Simulation summary

Task: estimate the ωB97M-V/SMD//B3LYP-D4 result for the reaction HF + SnF3(OSi(OH)3) → Si(OH)4 + SnF4 in aqueous solution (undissociated species, c = 1 mol/L, pure H2O as implicit solvent only) (remark: checked against only a few measurements; the continuum hydrates HF too weakly).
Answer: reaction Gibbs energy ΔrG at 25 °C -12.9 kJ/mol and ΔE_elec of reaction -1.9 kJ/mol

Q: What does ωB97M-V/SMD//B3LYP-D4 give for the aqueous reaction with reactants SiF(SiH3)3 and NH2OH and products SiF(ONH2)(SiH3)2 and SiH4 (undissociated species, c = 1 mol/L, pure H2O as implicit solvent only) (remark: checked against only a few measurements)?
A: The reaction Gibbs energy ΔrG at 25 °C is -92.7 kJ/mol and the ΔE_elec of reaction is -89.6 kJ/mol.

Q: What does PBE0-D3(BJ)/SMD//B3LYP-D4 give for the aqueous reaction H2O + Si(OH)3(SiH2F) → SiH3F + Si(OH)4 (undissociated molecules at 1 mol/L in pure water, no explicit solvent) (remark: checked against only a few measurements)?
A: The reaction Gibbs energy ΔrG at 25 °C is -117.8 kJ/mol.

Q: What does PBE0-D3(BJ)/SMD//B3LYP-D4 give for the aqueous reaction with reactants H2O and Si(OH)(GeH3)2(SiH3) and products Si(OH)2(GeH3)(SiH3) and GeH4 (undissociated species, c = 1 mol/L, pure H2O as implicit solvent only) (remark: checked against only a few measurements)?
A: The reaction Gibbs energy ΔrG at 25 °C is -67.0 kJ/mol.

Q: What does DLPNO-CCSD(T)/CBS//B3LYP-D4 plus ωB97M-V/SMD solvation give for the aqueous reaction with reactants H2O and Si(OH)3(SiF3) and products SiHF3 and Si(OH)4 (undissociated species, c = 1 mol/L, pure H2O as implicit solvent only) (remark: checked against only a few measurements)?
A: The reaction Gibbs energy ΔrG at 25 °C is -138.6 kJ/mol.

Q: What does PBE0-D3(BJ)/SMD//B3LYP-D4 give for the aqueous reaction with reactants S(O)2(OH)(OOH) and SiH(OH)(SiH3)2 and products H2SO4 and SiH(OH)(SiH3)(OSiH3) (undissociated species, c = 1 mol/L, pure H2O as implicit solvent only) (remark: checked against only a few measurements)?
A: The reaction Gibbs energy ΔrG at 25 °C is -522.0 kJ/mol.

Q: What does ωB97M-V/SMD//B3LYP-D4 give for the aqueous reaction with reactants Si(OH)(NH2)2(OSiH3) and H2O2 and products Si(OH)(NH2)2(OOH) and SiH3(OH) (undissociated species, c = 1 mol/L, pure H2O as implicit solvent only) (remark: checked against only a few measurements)?
A: The reaction Gibbs energy ΔrG at 25 °C is 24.3 kJ/mol and the ΔE_elec of reaction is 28.2 kJ/mol.

Task: estimate the PBE0-D3(BJ)/SMD//B3LYP-D4 result for the aqueous reaction with reactants Br2 and SiH(OSiH3)3 and products HBr and SiBr(OSiH3)3 (undissociated species, c = 1 mol/L, pure H2O as implicit solvent only) (remark: checked against only a few measurements).
Answer: reaction Gibbs energy ΔrG at 25 °C -194.6 kJ/mol

Task: estimate the PBE0-D3(BJ)/SMD//B3LYP-D4 result for the aqueous reaction H3PO4 + Sc(OH)2(NHScCl2(H2O))(H2O) → ScCl2(OP(O)(OH)2)(H2O) + Sc(OH)2(NH2)(H2O) (undissociated species, c = 1 mol/L, pure H2O as implicit solvent only) (remark: checked against only a few measurements).
Answer: reaction Gibbs energy ΔrG at 25 °C -72.2 kJ/mol

Task: estimate the ωB97M-V/SMD//B3LYP-D4 result for HF + Sc(OH)2(NHScF(OH)(H2O))(H2O) → Sc(OH)2(NH2)(H2O) + ScF2(OH)(H2O) in aqueous solution (undissociated species, c = 1 mol/L, pure H2O as implicit solvent only) (remark: checked against only a few measurements; the continuum hydrates HF too weakly).
Answer: reaction Gibbs energy ΔrG at 25 °C -117.8 kJ/mol and ΔE_elec of reaction -102.0 kJ/mol

Q: What does LC-ωPBE-D3(BJ)/SMD//B3LYP-D4 give for the reaction H3PO4 + Sn(OH)(CH3)2(OSn(OH)2(CH3)) → Sn(OH)(CH3)2(OP(O)(OH)2) + Sn(OH)3(CH3) in aqueous solution (undissociated species, c = 1 mol/L, pure H2O as implicit solvent only) (remark: checked against only a few measurements)?
A: The reaction Gibbs energy ΔrG at 25 °C is -47.0 kJ/mol.